With PBEsol, we obtain for silicon substituting for aluminum (site 3 of 5) in GaAl5N6 (P3m1) (x_Si = 20%) an a-axis length of 3.128 angstrom, a cell parameter along the c axis of 15.04 angstrom, an average bond length at the dopant site (4 nearest neighbors) of 1.853 angstrom and an atomic volume change ΔΩ/Ω_0 of -0.108 %.

Calculations on bismuth substituting for tin (site 2 of 2) in PbSn2O3 (P4/nmm) (site fraction 1/8) with rev-vdW-DF2 yield an a-axis length of 3.896 angstrom, a cell parameter along the c axis of 14.48 angstrom, an average bond length at the dopant site (4 nearest neighbors) of 2.284 angstrom and an atomic volume change ΔΩ/Ω_0 of -2.887 %.

Calculations on phosphorus substituting for oxygen (next to 2 Cd and 4 Mg) in Mg2CdO3 (C2/m) (x_P = 8.33%) with PBEsol yield an a-axis length of 16.82 angstrom, a lattice parameter b of 3.033 angstrom, a cell parameter along the c axis of 6.020 angstrom, an average bond length at the dopant site (6 nearest neighbors) of 2.553 angstrom and an atomic volume change ΔΩ/Ω_0 of 18.54 %.

With r²SCAN, we obtain for boron substituting for germanium (4-fold site) in ordered Ge2.5Si0.5N4 (R-3m) (site fraction 1/10) an a-axis length of 5.692 angstrom, a cell parameter along the c axis of 13.96 angstrom, an average bond length at the dopant site (4 nearest neighbors) of 1.733 angstrom and an atomic volume change ΔΩ/Ω_0 of -3.286 %.